We ran DFT (r2SCAN) on a C dangling bond (backed by three Si) with added Br near the interface of SiO2 on the polar faces of 4H-SiC (0.9 Å into the 4H-SiC from interface 2, the C face, (000-1), of 4H-SiC against SiO2) (remark: one site in one model; the site was built around H, so may be tight; a lower structure may be missing; its depth differs with its charge; not checked against measurements) and found that its passivation reaction energy (negative if exothermic) exchanging atoms with Br2 molecules (Fermi level at mid-gap of 4H-SiC) is -0.33 eV and its passivation reaction energy (negative if exothermic) from HBr, releasing 1/2 H2 (Fermi level at mid-gap of 4H-SiC) is 0.20 eV.

When gaseous CF4 (name: carbon tetrafluoride) is calculated with binary-encounter-Bethe (BEB) theory on G0W0 levels//ωB97X-D3(BJ) (remark: not checked against measurements), the total electron-impact ionization cross section at 20 eV is 0.416 Å², the total electron-impact ionization cross section at 30 eV is 2.10 Å², the total electron-impact ionization cross section at 50 eV is 4.27 Å², the total electron-impact ionization cross section at 70 eV is 5.31 Å², the total electron-impact ionization cross section at 100 eV is 5.88 Å² and the total electron-impact ionization cross section at 200 eV is 5.62 Å².